Relaxed structures from a DFT study of interstitial O near the interface of amorphous HfO2 on amorphous InGa3Zn2O8

They can include metastable forms and reference structures, such as a clean host or a free molecule. Learned potentials proposed many of the starting structures, and made any amorphous part.

A periodic cell (Ga60Hf80In20O321Zn40, charge -2), relaxed in HSE06:
521
Lattice="11 11 0 -11 11 0 0 0 25.96" pbc="T T T"
O 6.308 8.395 0.022
O -4.741 8.456 0.042
Ga 0.872 4.82 0.167
Ga 0.871 15.866 0.202
O 0.64 1.315 0.366
O 0.668 12.345 0.382
Ga -9.184 9.375 0.542
Ga 1.812 9.326 0.556
O -6.68 11.005 0.646
O 4.241 10.988 0.643
O 4.547 5.731 0.721
O 4.402 16.868 0.667
O 0.511 8.05 0.834
O 0.561 19.048 0.81
O -0.707 5.805 0.928
O 3.459 8.438 0.893
O -7.55 8.514 0.902
Zn -6.204 12.89 0.995
Zn 4.81 12.892 1.027
O -0.729 16.855 0.956
In -1.238 2.435 1.084
In -1.22 13.429 1.121
O -3.255 9.966 1.316
O 7.766 9.969 1.29
O 1.857 5.492 1.636
Zn -3.678 11.842 1.71
Zn 7.322 11.848 1.666
O 1.818 16.488 1.697
O -3.797 16.848 1.718
O -3.856 5.77 1.789
Zn -3.927 7.935 1.782
Zn 7.103 7.965 1.794
In -1.192 9.798 1.812
In 9.809 9.82 1.855
O -9.975 10.35 1.936
O 1.06 10.359 1.925
Ga 4.479 9.735 2.052
Ga -6.481 9.772 2.07
Ga -9.595 12.273 2.128
Ga 1.441 12.275 2.138
O -4.728 13.602 2.13
Zn -5.257 15.551 2.104
Ga 0.544 6.746 2.25
O -7.84 13.004 2.152
O 3.182 13.016 2.185
O 6.315 13.477 2.217
O 0.605 3.019 2.332
O -1.981 7.761 2.303
Ga 0.53 17.771 2.275
O -1.953 18.794 2.343
O 0.608 14.001 2.414
In 3.499 17.75 2.413
Ga -2.081 5.613 2.527
In 3.489 6.713 2.476
O -1.631 11.854 2.479
O 9.37 11.876 2.499
Ga -2.086 16.603 2.535
O -2.056 3.714 2.557
O -2.053 14.717 2.584
Zn 2.625 3.813 2.664
Zn 2.632 14.818 2.723
Zn 5.984 15.39 2.681
O 5.223 8.023 2.859
O -5.772 8.082 2.856
O 5.769 10.947 2.852
O -5.212 11.052 2.974
O 1.75 7.84 3.11
O 1.747 18.848 3.13
O 4.241 4.833 3.349
O -7.645 10.179 3.443
O 4.217 15.903 3.371
O -0.369 5.771 3.522
O 3.348 10.134 3.451
Zn -3.403 13.825 3.636
O -0.401 16.798 3.556
Ga -9.455 9.646 3.729
Ga 1.521 9.641 3.72
Zn 4.086 11.942 3.712
Zn -6.932 12.01 3.682
Ga 0.147 4.027 3.84
Zn 7.82 13.65 3.753
O -0.674 9.627 3.932
Ga 0.151 15.06 3.897
O -9.815 11.751 4.045
O -0.688 20.627 3.986
O 1.2 11.72 4.072
O -2.758 6.094 4.273
Ga 6.761 10.584 4.317
O -2.806 17.04 4.291
O 1.887 4.181 4.524
In -1.942 7.991 4.47
Ga -4.248 10.65 4.464
In -0.888 11.768 4.506
In -1.898 18.921 4.501
O 7.132 8.841 4.647
In 10.099 11.743 4.559
O 1.875 15.304 4.567
Ga 5.5 7.824 4.691
Ga -5.567 7.888 4.716
O -3.901 8.886 4.654
O 6.54 14.764 4.713
O 3.421 6.762 4.842
O -2.957 11.949 4.94
O 7.976 11.896 4.919
O 3.5 17.927 4.859
O -0.786 2.951 5.001
O -0.685 13.911 5.062
O -4.375 14.543 5.075
Ga 3.428 16.091 5.15
Ga 3.449 4.933 5.155
O -7.276 12.985 5.238
O 3.651 13.036 5.175
Ga -3.741 5.239 5.506
O 1.637 9.245 5.56
Ga -3.749 16.157 5.553
O 1.649 20.292 5.577
O -5.084 6.45 5.705
O 5.898 6.372 5.69
O 5.653 11.167 5.667
Zn 5.112 13.976 5.935
O -5.108 11.216 5.981
In -9.056 12.266 5.983
In 1.921 12.297 6.001
Ga 2.73 7.905 6.062
Ga 2.786 19.017 6.141
Zn -5.884 13.866 6.185
O 4.548 8.575 6.263
O -1.256 7.942 6.412
O -6.405 8.691 6.354
O -1.196 18.853 6.435
O -0.082 0.344 6.518
O -0.177 11.302 6.529
Zn 0.063 9.306 6.688
Zn 0.052 20.316 6.707
Ga -0.49 3.473 6.769
O 4.087 4.475 6.842
Ga 7.142 11.727 6.812
Ga -3.526 12.058 6.784
Ga -0.49 14.331 6.844
O 4.085 15.515 6.776
Ga 4.663 10.28 6.936
Ga -6.22 10.365 7.142
O 1.151 2.724 7.236
O -2.996 5.176 7.173
O -0.382 5.242 7.151
O -0.397 16.097 7.211
O 6.338 13.314 7.258
O -3 16.117 7.255
Zn -5.303 7.187 7.438
Zn 5.683 7.166 7.398
O 3.04 11.025 7.355
O -7.913 11.052 7.381
O 1.096 13.562 7.417
O -1.81 2.458 7.546
Ga -1.839 6.623 7.56
O 8.482 10.672 7.553
O -4.649 13.286 7.58
O -1.875 13.281 7.586
Ga -1.812 17.549 7.587
O 2.055 7.396 7.676
O 2.131 18.296 7.679
O -2.663 10.71 7.772
O 7.46 7.577 8.112
O 6.059 10.46 8.102
Ga 9.891 11.798 8.05
O -3.556 7.639 8.177
Ga -1.054 11.591 8.195
Zn 0.947 5.86 8.287
Zn 0.989 16.787 8.252
In -3.329 3.577 8.595
O -5.177 10.428 8.64
O 0.607 20.608 8.591
Ga 7.596 9.364 8.681
O 0.443 9.857 8.658
In -3.28 14.562 8.677
Ga 4.195 15.647 8.706
Ga 4.212 4.635 8.788
Zn 1.869 2.513 8.95
O -6.45 6.648 8.897
O 4.586 6.609 8.882
Ga -3.55 9.37 8.854
Ga -8.724 10.326 8.882
Ga 2.257 10.348 8.905
Zn 5.354 12.659 8.887
O -0.752 6.972 9.147
Zn -5.529 12.522 9.243
Zn 1.899 13.491 9.15
O -7.17 13.841 9.201
O 3.829 13.857 9.196
O -0.727 17.768 9.176
Ga 2.869 7.361 9.398
O 3.577 9.135 9.378
O 6.002 15.634 9.361
Ga 2.885 18.361 9.445
O -7.468 9.162 9.544
O 2.396 5.47 9.592
O -4.956 15.59 9.579
O 2.422 16.314 9.553
O 7.163 12.854 9.652
O -0.693 1.037 9.764
O 9.037 9.185 9.887
Ga -0.167 19.565 9.93
O -1.876 4.232 9.99
Ga -0.254 8.727 10.006
O -8.941 11.715 10.028
O -1.083 11.903 10.026
O -2.081 9.262 10.133
O 2.144 11.701 10.097
O -3.788 13.006 10.069
In 6.369 6.597 10.178
In -4.746 6.515 10.257
O 6.453 8.817 10.285
O 4.96 11.522 10.417
O -4.641 8.737 10.481
O -2.158 15.143 10.48
O 1.152 3.211 10.59
Ga -1.406 5.893 10.57
O 1.432 7.932 10.567
Ga 4.871 9.727 10.615
O 1.454 18.686 10.598
Ga -6.147 9.876 10.72
O 0.874 14.099 10.658
Ga -1.4 16.829 10.682
O -6.153 11.709 10.889
In -0.832 2.711 10.993
Ga -2.677 11.868 10.998
O -2.886 6.748 11.14
Zn -10.488 11.135 11.07
Zn 0.571 11.496 11.127
O -2.805 17.858 11.116
Ga 7.043 12.232 11.309
In -7.716 12.987 11.296
Ga 1.786 15.6 11.284
Ga 1.746 4.798 11.429
Ga 8.059 8.854 11.482
In 3.821 12.844 11.521
Zn -3.814 14.437 11.529
O -0.007 5.54 11.653
Ga -3.111 8.726 11.655
O 0.053 16.35 11.681
O 0.015 20.392 11.676
O 3.439 4.022 11.756
O 0.072 9.585 11.822
O 3.475 14.901 11.795
O -6.001 6.577 11.918
O 5.179 6.602 11.892
O 7.849 10.692 11.89
In -0.8 14.126 12.047
O -3.375 10.617 12.144
O 8.42 13.299 12.156
O 4.488 9.326 12.321
O -6.594 9.414 12.439
O -0.123 1.268 12.525
Ga 1.101 8.021 12.473
O -2.721 13.039 12.499
Ga 1.071 19.038 12.511
Ga 4.683 5.021 12.572
O 5.763 12.484 12.655
Ga 4.59 16.012 12.707
O 2.118 6.359 12.834
O -0.139 12.211 12.755
Zn -3.097 3.952 12.881
Zn 9.244 11.446 12.947
O 2.682 11.949 12.971
O -8.435 12.101 13.019
O -4.894 14.925 12.971
O 2.099 17.388 12.956
O 1.007 3.812 13.243
Zn -5.436 8.044 13.176
Zn 5.745 8.054 13.15
O 7.622 8.374 13.202
O -3.516 8.149 13.326
O 1.169 14.634 13.344
O 6.11 15.189 13.258
Zn -0.732 10.363 13.412
O -0.444 18.341 13.438
O -0.432 7.489 13.483
Zn 3.355 10.181 13.518
Zn -7.749 10.354 13.58
O -1.442 15.314 13.697
O -1.848 4.959 13.837
Hf 0.149 5.565 13.837
Hf 0.257 16.489 13.865
Hf -3.747 11.796 13.998
Hf 1.107 2.029 14.08
O 2.03 8.626 14.051
O 1.968 19.717 14.123
Hf 1.295 12.839 14.161
O 4.311 5.215 14.428
Zn -2.244 7.202 14.43
Hf 6.578 12.156 14.435
Zn -2.098 18.587 14.389
O 4.198 16.229 14.549
O -2.208 10.702 14.62
Hf 3.146 6.935 14.684
O 8.436 11.263 14.736
Hf 3.1 17.951 14.748
O -5.538 12.866 14.793
O 4.938 7.924 14.92
O -6.096 7.891 15.007
O -0.752 2.562 15.122
O 0.403 10.911 15.106
Hf -5.275 14.89 15.052
O 7.498 13.853 15.158
O 1.623 5.76 15.327
O -4.848 10.485 15.267
O -10.53 11.183 15.273
O -2.91 13.1 15.342
O 5.009 13.118 15.297
Hf 5.729 15.079 15.331
O 3.181 10.427 15.387
O -0.339 13.385 15.357
O 1.645 16.644 15.398
O -7.825 10.619 15.515
O 5.794 10.643 15.455
O 2.283 2.614 15.585
O -3.715 15.978 15.572
Hf -1.815 14.97 15.718
O -0.884 16.821 15.658
O -0.845 5.881 15.795
O 2.433 13.083 15.835
Hf -1.944 4.158 15.86
O -3.816 5.356 15.91
O 7.967 8.006 16.037
O -2.917 7.974 16.116
Hf 1.504 9.54 16.146
Hf -9.534 9.57 16.125
Hf -1.336 11.844 16.058
Hf 9.761 11.86 16.058
Hf -6.263 11.604 16.279
Hf -4.779 8.731 16.393
Hf 6.108 8.834 16.41
Hf 4.178 11.695 16.54
O 2.69 7.74 16.619
O 2.606 18.71 16.621
O -0.061 19.111 16.68
O 0.033 8.136 16.797
O -5.622 14.929 17.046
O 0.081 3.946 17.141
Hf 0.74 6.232 17.09
O 0.032 15.02 17.12
Hf 0.66 17.224 17.052
O 5.356 15.12 17.332
Hf 1.937 3.08 17.4
Hf 1.81 14.058 17.436
O 5.483 7.19 17.549
O -0.936 10.399 17.513
O 10.054 10.359 17.451
O -6.146 9.82 17.629
O -2.527 15.275 17.648
O -5.499 7.253 17.687
O 2.24 10.509 17.722
O -4.896 12.192 17.675
O 5.852 12.184 17.743
Hf -4.147 16.553 17.729
Hf -1.915 19.484 17.714
O -1.54 1.822 17.841
O -2.54 4.278 17.79
Hf -1.845 8.489 17.777
O 4.801 9.735 17.82
O 7.404 9.662 17.932
O -8.84 10.011 17.915
O -7.417 12.812 17.865
O -1.57 12.842 17.873
O 2.292 4.995 18.028
Hf -4.181 5.632 17.968
O -3.555 9.621 17.978
O 2.228 15.938 18.057
O 3.452 12.989 18.167
Hf 3.699 8.031 18.432
Hf -7.359 8.139 18.41
O 1.056 1.614 18.507
O -2.778 17.832 18.61
O -2.734 6.852 18.744
O 0.894 12.803 18.703
Hf -5.654 13.808 18.804
Hf -0.931 3.623 18.913
O -0.21 5.74 18.928
Hf 5.288 13.832 18.927
Hf -0.991 14.651 18.884
O -0.253 16.781 18.886
O 1.685 7.565 19.029
O 1.665 18.567 19.051
Hf 10.147 11.401 19.188
Hf -0.858 11.486 19.214
Hf -4.457 10.978 19.291
Hf 6.461 10.979 19.288
Hf -8.264 11.43 19.305
O -4.904 15.746 19.385
Hf 2.675 11.489 19.496
O -0.898 19.447 19.53
O -0.844 8.397 19.6
O 3.866 6.47 19.717
O 6.231 15.663 19.686
O 3.851 17.479 19.72
Hf 1.795 5.647 19.95
O -4.017 13.095 19.854
O 6.952 13.055 19.867
Hf 1.785 16.685 19.937
O -6.29 11.928 19.979
O 3.261 9.447 20.066
O -7.578 9.459 20.05
O -2.541 10.815 20.148
O 8.423 10.796 20.108
O 4.636 11.925 20.119
O 0.877 3.819 20.204
O 0.8 10.729 20.164
O -10.188 10.766 20.203
O -2.183 15.554 20.222
O 0.725 14.943 20.307
O -1.025 2.044 20.397
O -2.047 4.504 20.373
O -6.779 14.429 20.414
Hf -1.553 17.501 20.402
Hf -1.521 6.504 20.48
O -1.186 13.129 20.497
O 4.199 14.46 20.538
Hf 0.896 19.766 20.544
Hf 0.947 8.752 20.579
O -4.78 9.767 20.962
O 6.166 9.757 20.967
O -8.561 12.555 21.092
Hf 4.773 5.303 21.172
O 2.315 12.657 21.204
O 0.427 6.75 21.306
Hf -3.316 14.254 21.324
Hf 7.502 14.381 21.282
Hf 4.713 16.36 21.284
O 0.376 17.8 21.279
O -2.941 18.687 21.301
O -2.904 7.689 21.382
Hf 0.637 2.24 21.479
Hf 0.512 13.389 21.564
O 2.681 5.574 21.764
Hf -2.83 9.632 21.84
Hf 8.139 9.627 21.803
O 2.634 16.593 21.768
Hf 4.383 9.042 21.878
Hf -6.578 9.066 21.861
O -0.72 20.451 21.945
O 5.319 7.179 22.017
O -0.663 9.463 21.979
Hf -6.731 13.003 21.984
O -4.343 15.9 21.967
O -4.397 4.959 22.148
O -5.691 7.217 22.065
Hf 4.185 13.039 22.088
O 2.299 19.447 22.091
O 2.321 8.408 22.152
O -1.869 16.689 22.437
O -6.702 10.984 22.521
O 4.189 10.953 22.541
O -4.725 13.155 22.522
O 6.186 13.186 22.542
O -1.859 5.764 22.581
O -2.347 2.829 22.885
O -6.721 14.965 22.891
Hf -3.745 17.67 22.925
Hf -3.742 6.715 23.042
O -2.264 13.836 22.997
O 4.207 15.01 22.986
O 0.494 3.434 23.07
Hf 1.653 6.742 23.103
Hf 1.642 17.792 23.08
O 0.461 0.916 23.197
O 0.465 14.538 23.16
O 0.431 11.975 23.255
O 7.258 8.691 23.5
O -3.807 8.762 23.5
O -2.267 10.753 23.514
O 8.696 10.753 23.484
Hf -0.319 21.155 23.749
Hf -1.312 4.301 23.817
Hf -0.268 10.156 23.788
Hf -1.361 15.446 23.928
O 0.357 8.178 23.98
O 4.311 8.912 24.016
O -6.748 8.963 23.996
O -7.813 12.716 23.987
O 0.351 19.223 23.977
O 3.163 12.703 24.064
O 3.128 6.35 24.421
Hf -3.866 13.209 24.431
Hf 7.089 13.241 24.414
O 3.114 17.406 24.362
O 0.317 5.762 24.501
O -5.195 5.998 24.526
O 5.819 5.966 24.456
O 0.325 16.816 24.531
Hf 1.291 2.147 24.65
Hf 3.907 10.844 24.575
Hf -7.039 10.88 24.555
O -4.884 11.326 24.701
O 6.085 11.319 24.701
Hf 1.269 13.222 24.679
O -2.469 17.516 24.706
Hf 4.157 4.471 24.775
O -2.605 6.718 24.862
O 1.903 10.243 24.939
Hf 4.152 15.543 24.879
O -2.94 3.962 25.032
O -9.065 10.334 24.954
Hf 7.521 9.968 25.136
O -2.976 14.938 25.095
Hf -3.462 9.966 25.164
O 2.338 3.805 25.438
Hf -0.805 7.331 25.396
Hf 4.664 7.443 25.363
Hf -6.369 7.501 25.357
O -5.571 14.005 25.405
O 5.439 14.034 25.445
Hf -0.792 18.376 25.409
O -0.307 3.46 25.489
O -1.343 9.425 25.519
O 2.332 14.85 25.49
O -1.373 20.415 25.498
O -0.324 14.516 25.558
Zn -3.794 16.505 25.816
Zn -3.817 5.446 25.881
O -2.745 12.298 25.895
O 8.247 12.311 25.853
